Crystal & Space group & System & Theory & Remark & Result \\
\hline
BaAgSi & P213 & (001) surface, 6.8 Å film & DFT-r2SCAN & doubtful & density of states within about 0.2 eV of the Fermi energy 0.469 states/eV per atom \\
W-Ru-Cu-Ni compound W$_{2}$Ru$_{2}$Cu$_{3}$Ni & Fmmm & - & PET-OMat-S (machine-learned potential) & - & K$_{0}$ 227 GPa \\
Rb2Mn3O4 & P-1 & Zn substituting for Mn (site 2 of 2), 1 in 12 & r2SCAN+rVV10 & not the ground state & total spin magnetic moment of the cell 55 μB; maximum site-projected spin moment 4.165 μB \\
Ta-Nb-W compound TaNb$_{2}$W$_{8}$ & C2/m & - & DFT-r2SCAN & - & E$_{f}$ -0.1 eV/atom \\
La-Zn compound LaZn$_{4}$ & Cmcm & (100) surface, 12.5-Å-thick slab & DFT-r2SCAN & - & average nearest-neighbor distance 2.639 angstrom; slab thickness d between the centres of the outermost atoms 11.79 angstrom; minimum atomic pair distance r$_{min}$ 2.459 angstrom \\
ordered InP$_{0.4}$As$_{0.4}$Sb$_{0.2}$ & Cm & neutral V$_\text{In}$ (next to 2 As and 2 P), 30-site supercell, all Δμ = 0 relative to the elemental phases & OFR2 & doubtful: it includes the strain energy of another functional's geometry & E$_{form}$ 3.8 eV \\
Cd3HgS3Se & Cm & Au substituting for Hg, 1 in 4 & DFT-r2SCAN & - & unit cell dimension a 15.51 angstrom; b lattice parameter 4.187 angstrom; c-axis length 7.261 angstrom; average nearest-neighbor distance at the 4-coordinate dopant site 2.515 angstrom; relative change in volume per atom -0.960 % \\
Pt3GaO8 & R-3m & Hg substituting for Ga, 1 in 4 & HSE03 & - & density of states within about 0.4 eV of the Fermi energy 0.476 states/eV per atom \\
Rb$_{2}$ScAgF$_{6}$ (rubidium scandium silver fluoride) & R$\bar{3}$ & neutral V$_\text{Rb}$, cell size N$_{atoms}$ = 40 & DFT-r2SCAN & - & total spin magnetic moment of the cell 1 μB; maximum site-projected spin moment 0.192 μB \\
Hf-Cr-Ru-Al compound HfCrRuAl & F$\bar{4}$3m & neutral V$_\text{Al}$, cell size N$_{atoms}$ = 32 & LAK & doubtful: the moment doesn't fit the electron count, so bands are partly filled on this k-mesh & total spin magnetic moment of the cell 26.04 μB; maximum site-projected spin moment 3.496 μB \\
RbNiBr3 & P63/mmc & neutral Ni vacancy, 30-atom cell, from the pure elements & SCAN+rVV10 & not the ground state; doubtful: it includes the strain energy of another functional's geometry & E$_{form}$ 3.3 eV \\
ordered Hf$_{0.5}$Ti$_{1.5}$Cu(110) surface & P4mm & 8.4-Å-thick slab & DFT-HSE06 & doubtful: it includes the strain energy of another functional's geometry & surface energy γ 2.2 J m⁻² \\
K2CuIrH6 & P-3m1 & (11-20) surface, 8.4 Å film & DFT-PBEsol & - & electron affinity 2.2 eV \\
PbBrI & Pnma & (100) surface, 8.7 Å film & r2SCAN+rVV10 & - & electron affinity 3.1 eV \\
La4N2O3 & C2/m & (010) surface, 3.7 Å film & HSE12 & - & calculated direct gap E$_{g}$,dir 2.489 eV \\
VB3 & R-3m & - & DFT-HSE06 & - & calculated VBM–CBM gap 0.0 eV \\
tetragonal CsMg$_{4}$PAs$_{2}$ & P4/mmm & - & DFT-HSE06 & - & calculated widest band gap in the vicinity of the Fermi level 1.867 eV; calculated E$_{gap}$ (HOMO-LUMO) 1.867 eV \\
Ti-Ta-Mo-Ir compound TiTaMoIr & - & slab cut parallel to the (110) plane, thickness ≈ 9 Å, Co substituted for the outermost Ir & DFT-HSE06 & - & calculated VBM–CBM gap 0.0 eV \\
CaAl$_{2}$O$_{4}$ (monocalcium aluminate) & P2$_{1}$/m & Ti$_\text{Al}$ (site 2 of 2), sublattice concentration 1/16 & DFT-HSE06 & - & substitutional energy 0.9 eV \\
GaAl2As3 & Pm & neutral Al-on-As antisite (site 6 of 6), 24-atom cell, from the pure elements & optB88-vdW & doubtful: it includes the strain energy of another functional's geometry & E$_{form}$ 2.9 eV \\
SnPbSTe & Cm & - & DFT-HSE06 & - & unit cell dimension a 15.10 angstrom; b lattice parameter 4.331 angstrom; c-axis length 7.417 angstrom; mass density 6.701 g/cc; average nearest-neighbor distance 2.828 angstrom; cell angle beta (conventional cell) 97.09 ° \\
Sn$_{2}$NiF$_{6}$ (tin nickel fluoride) & P$\bar{3}$ & (10$\bar{1}$0) surface, 20.3-Å-thick slab & PBEsol+U & doubtful: it includes the strain energy of another functional's geometry & surface energy γ 0.4 J m⁻² \\
Ti6MoCo5 & Cmmm & - & EAM (force field) & without LO-TO splitting & highest Γ-point phonon frequency 298 cm-1 \\
VTaC$_{2}$ (vanadium tantalum carbide) & - & slab cut parallel to the (100) plane, around 13 Å in thickness & DFT-r2SCAN & - & WF 3.9 eV \\